DFT results

We ran DFT-r2SCAN on Co₂NiGa₃ (P-3m1) and found that its largest atomic moment is 0.95 μB, its magnetisation is 0.31 T, its size of the spin polarisation at Fermi level is 17 % and its lead of parallel spins over the best other order is 28 meV per magnetic atom.
We ran PET-OMat, harmonic, on a structure that the potential relaxed and DFT didn't on NiSnSb₂S₆ (C2/m) and found that its lowest optical phonon at Γ (negative if imaginary) by a learned potential is 37 cm⁻¹, its highest phonon at Γ without the LO shift by a learned potential is 303 cm⁻¹, its lowest phonon among the waves that double the cell (negative if imaginary) by a learned potential is 19 cm⁻¹, its most imaginary phonon (negative, or 0 if there is none) by a learned potential is 0 cm⁻¹, its top of the phonon spectrum by a learned potential is 319 cm⁻¹ and its mean phonon frequency by a learned potential is 169 cm⁻¹.
When Ge₃MoO₆ (R-3) is calculated with r2SCAN+U, the density is 4.41 g/cm³ and the energy above competing phases is 72 meV/atom.
When Ti5FeSb6 (P-3m1) is calculated with DFT-r2SCAN, the net moment is 0.00 μB per atom.
When gamma-In2Se3 (P61) is calculated with HSE06+D3, the energy of formation is -0.62 eV per atom. Experiment gives In2Se3 (hexagonal) a formation enthalpy of -343 kJ/mol.
We ran r2SCAN+rVV10 on DyAl₂PBr₆ (P2/c) (remark: 4f levels left out) and found that its calculated band gap is 2.97 eV.
When FeCN2 (P63/mmc) is calculated with r2SCAN+rVV10, the net moment is 0.00 μB per atom.
When NiIn₃O₆ (P-1) is calculated with r2SCAN+U (remark: the magnetic order is undecided), the largest atomic moment is 1.69 μB, the magnetisation is 0.10 T, the size of the spin polarisation at Fermi level is 96 % and the lead of parallel spins over the best other order is 0.0 meV per magnetic atom.